First-principles data

| Crystal | Method | Result |
|---|---|---|
| Ga-doped 3C-SiC (10^19 cm⁻³) grown at 2200 °C with an anion share of 1 | r2SCAN | log10 hole carrier concentration (cm-3) 18.62; acceptor level above the valence band maximum 0.123 eV; supersaturation in energy terms -0.641 eV |
| crystal of germanium grown at 550 °C with gallium impurities at a density of 10^20.41 cm⁻³ | r2SCAN | log10 hole carrier concentration (cm-3) 20.41; acceptor level above the valence band maximum 0.00847 eV |